P42/nmc-phase Hf₀.₇₅Zr₀.₂₅O₂ whose cation sites are 6.25% Gd and whose O sites are 1.56% vacant, the vacancies compensating the dopant, stress-free, Hf₂₃Zr₇Gd₂O₆₃ SQS supercell, one configuration by GGA-PBEsol (remark: the same calculation in r2SCAN+rVV10 missed its lab check) => ΔE relative to the polar Pca2_1 phase 27.7 meV per formula unit
m-phase Hf₀.₅Zr₀.₅O₂ (P21/c) containing scandium at 9.38% and vanadium at 9.38% of all cations, stress-free, Hf₁₃Zr₁₃Sc₃V₃O₆₄ SQS supercell, one configuration by LDA (remark: not checked against measurements) => ΔE relative to the polar Pca2_1 phase -34.2 meV per formula unit
t-HfO₂ (space group P42/nmc) co-doped with 6.25% Al and 6.25% Gd on cation sites plus 3.12% compensating V_O per O site, stress-free, Hf₂₈Al₂Gd₂O₆₂ SQS supercell, one configuration by r2SCAN+rVV10 (remark: this method missed its lab check; the polar phase is strongly distorted; the tetragonal cell is distorted, and is tetragonal only on average) => ΔE relative to the polar Pca2_1 phase -43.3 meV per formula unit
tetragonal (P42/nmc) Hf0.75Zr0.25O2 with Si on 6.25% of the cation sites, stress-free, one quasi-random Hf23Zr7Si2O64 cell by r²SCAN (remark: the same calculation in r2SCAN+rVV10 missed its lab check; the tetragonal cell is distorted, and is tetragonal only on average) => ΔE relative to the polar Pca2_1 phase -17.9 meV per formula unit
tetragonal ZrO₂:Ge,Sn (P42/nmc, 6.25% Ge and 6.25% Sn relative to all cations), stress-free, Zr₂₈Ge₂Sn₂O₆₄ SQS supercell, one configuration by GGA-PBEsol (remark: the same calculation in r2SCAN+rVV10 missed its lab check) => ΔE relative to the polar Pca2_1 phase -17.6 meV per formula unit
P42/nmc-phase Hf₀.₅Zr₀.₅O₂ whose cation sites are 18.8% Cr and whose O sites are 4.69% vacant, the vacancies compensating the dopant, stress-free, Hf₁₃Zr₁₃Cr₆O₆₁ SQS supercell, one configuration by HSE06 on r2SCAN+rVV10 geometries (remark: the same calculation in r2SCAN+rVV10 missed its lab check; the tetragonal cell is distorted, and is tetragonal only on average; an electronic state is unsure) => ΔE relative to the polar Pca2_1 phase -0.9 meV per formula unit
P42/nmc HfO₂ containing 6.25 cation% La, compensating O vacancies on 1.56% and further uncompensated O vacancies on 1.56% of the O sites, stress-free, Hf₃₀La₂O₆₂ SQS supercell, one configuration by HSE06 on r2SCAN+rVV10 geometries (remark: the same calculation in r2SCAN+rVV10 missed its lab check; the tetragonal cell is distorted, and is tetragonal only on average) => ΔE relative to the polar Pca2_1 phase 25.8 meV per formula unit
tetragonal (P42/nmc) ZrO2 with La on 6.25% of the cation sites and Mo on 3.12% of the cation sites, stress-free, one quasi-random Zr29La2MoO64 cell by LDA (remark: the same calculation in r2SCAN+rVV10 missed its lab check) => ΔE relative to the polar Pca2_1 phase -27.0 meV per formula unit